Simulation summary

NH2 adsorbed on Si-terminated CoSi2(111) by r2SCAN+rVV10//rev-vdW-DF2 (remark: the same calculation in rev-vdW-DF2 missed its lab check) -> formation energy referenced to gas-phase NH3 and H2 -1.07 eV
amorphous SiO2 film surface with an areal OH density of 4.1/nm², reaction O-H* + MoCl5 → O-MoCl4* + HCl at a full inhibitor layer of dichlorodimethylsilane (bound by SiMe2Cl2 + H* → SiC2H6Cl* + HCl; 2.8 per nm²), less one molecule per cell,, 1.45 nm² supercell by HSE06-D3(BJ)//r2SCAN+rVV10 (remark: not checked against measurements; one patch of a glass that a learned potential made; the slab has a lower form) -> ΔE‡ relative to the separated reactants 0.16 eV, energy barrier with respect to the adsorbed state 1.01 eV, inhibitor-induced shift in transition-state energy (inhibited minus uninhibited surface, each at its best site) 0.67 eV, ΔE_r for forming the adsorbed products from the non-interacting reactants -0.52 eV, reaction energy between isolated reactants and isolated products -0.31 eV
HfO2 in the monoclinic P21/c phase with cation-site fractions of 12.5% Y and 6.25% Si and a compensating O-site vacancy fraction of 3.12%, stress-free, Hf26Y4Si2O62 SQS supercell, one configuration by r2SCAN+rVV10 -> density ρ 9.000 g cm⁻³, ω_eff of the polar phonons 345 cm⁻¹
an O vacancy near the interface of amorphous Al2O3 on amorphous SiO2, 5.2 Å into the amorphous Al2O3 from interface 1, at a site bonded to 4 Al, Fermi level at the VBM of amorphous Al2O3, against O2 molecules by HSE (remark: one site in one model; a nearby site is lower; a lower state of another sort isn't counted; includes a wider rearrangement of the stack; a lower structure may be missing; not checked against measurements) -> defect formation energy in charge state +2 -1.76 eV
sinoite (disilicon dinitride oxide), pair made of a P-for-Si substitution and a H interstitial defect, charge -1, spin 1/2, about C1 symmetry, nucleus: O with 1 P at 1.63 Å and 1 Si at 1.64 Å, 1.63 Å from the atom with the most spin by HSE (remark: this charge is never the stable one) -> ¹⁷O A-tensor eigenvalue of smallest magnitude 1.04 MHz, intermediate-magnitude principal value of the ¹⁷O hyperfine tensor 3.44 MHz, ¹⁷O principal hyperfine coupling constant (largest in magnitude) -26.3 MHz, core spin-polarisation contribution to A_iso(¹⁷O) 6.83 MHz
titanium disilicide (P6222, hexagonal), slip along [0001] on the (01-10) plane, interplanar spacing 0.66 Å at the slip plane by PBEsol on r2SCAN geometries (remark: not checked against measurements) -> unstable stacking energy, atoms relaxed only perpendicular to the fault plane 2768 mJ/m²
amorphous InGaZnO_x (In/Ga/Zn molar ratio 1/1/2), H atom (of a hydroxyl; nearest O at 0.996 and 1.71 Å; its O has Zn at 2.10 Å (which has 4 O), In at 2.18 Å (6 O), In at 2.35 Å (5 O)) at interstitial H (charge +1; as a hydroxyl; nearest metals Zn at 2.2 Å, Zn at 2.5 Å, In at 2.6 Å, In at 2.8 Å and In at 2.8 Å) by LAK on r2SCAN geometries (remark: such values missed their lab check, which had only other elements; a learned potential made the glass) -> ²H quadrupole coupling constant C_Q 0.198 MHz, asymmetry parameter of the nuclear quadrupole interaction 0.07
an O vacancy near the interface of amorphous Al2O3 on amorphous InGaZnO4, 1.6 Å into the amorphous InGaZnO4 from interface 2 by HISS (remark: one site in one model; the glass itself may hold the carrier; includes a wider rearrangement of the stack; a lower structure may be missing; the same calculation in HSE06 missed its lab check) -> thermodynamic charge-state transition energy (+2/0) measured from the valence band top of amorphous InGaZnO4 3.37 eV
Er-doped polar orthorhombic ZrO2 (Pca2₁) with Er on 18.8% of cation sites and charge-compensating vacancies on 4.69% of O sites, fully relaxed, one Zr26Er6O61 SQS, uniform switching through the tetragonal P4_2/nmc structure by r2SCAN+rVV10 (remark: not checked against measurements; the polar phase is strongly distorted; a more distorted form of the stress-free polar phase is lower; the tetragonal structure is distorted; the reversed state isn't stable) -> barrier for reaching the tetragonal structure 11.3 meV per formula unit
amorphous InGaZnO_x (In/Ga/Zn molar ratio 3/1/1), In atom (bonded to 6 O; 3.75 Å from the defect) at an O vacancy holding two H (charge 0; as two H on metals; the missing O was bonded to 1 In and 3 Zn; nearest metals Zn at 1.9 Å, Zn at 2.1 Å, In at 2.1 Å, Zn at 2.8 Å and Zn at 3.3 Å) by LAK on r2SCAN geometries (remark: such values missed their lab check, which had only other elements; a learned potential made the glass; the sign means little, as η is near 1) -> quadrupole coupling constant C_Q of ¹¹⁵In 210 MHz
elementary step Ti(C2H4)Cl3* + * → TiCl3* + C2H4* on Al-terminated Al3Ti(110) by harmonic transition-state theory on optB88-vdW//rev-vdW-DF2 (remark: the same calculation in rev-vdW-DF2 missed its lab check on barriers) -> base-10 logarithm of the forward reaction rate constant in s⁻¹ at 200 °C 7.4, base-10 logarithm of the forward reaction rate constant in s⁻¹ at 300 °C 8.5, base-10 logarithm of the forward reaction rate constant in s⁻¹ at 400 °C 9.2, log10 of the reverse rate constant in s⁻¹ at 300 °C, per site at unit coverages 12.0
germanium-doped Hf0.5Zr0.5O2 in the polar Pca2_1 phase, Ge on 18.8% of cation sites, stress-free, Hf13Zr13Ge6O64 SQS supercell, one configuration by r2SCAN+rVV10 (remark: not checked against measurements; the polar phase is strongly distorted; the cell is held, and may deform if free) -> mean high-frequency relative permittivity 4.75
the gas-phase dissociative ionization e⁻ + TeH(CF3) → Te(CF3)⁺ + H + 2 e⁻ by B2GP-PLYP-D3(BJ)//ωB97X-D3(BJ) (remark: not checked against measurements) -> thermochemical onset at 0 K 11.85 eV
Si(110) surface with every top-layer atom capped by a single H, recoil ejection of SiH from the surface, 10.53 eV center-of-mass recoil of SiH along the outward normal, with its Si atom 1.22 Å below the highest atom and 3 Si-Si bonds to the substrate, cell area 1.25 nm², T = 0 K, one trajectory by r2SCAN molecular dynamics -> greatest atomic displacement in the substrate at the instant the recoiling SiH escapes 0.46 Å
a shorted capacitor of polar (Pca21) Hf0.5Zr0.5O2 (001) between Nb(110) electrodes, 8 cation planes thick, ordered alloy, bcc Nb strained to fit the film, abrupt single-domain model, polarization counted from cubic fluorite, planes counted from the interface that the polarization points away from by r2SCAN+rVV10 (remark: not checked against measurements) -> local density of states at the Fermi energy in cation plane 7 0.018 per eV per cation, local density of states at the Fermi energy in cation plane 8 0.24 per eV per cation
gas-phase EI fragmentation NiI2 + e⁻ → [NiI]⁺ + I + 2e⁻ by ωB97M-V//ωB97X-D3(BJ) (remark: not checked against measurements; includes a large, rough spin-orbit shift; a ground state's spin is unsure) -> thermochemical onset at 0 K 10.82 eV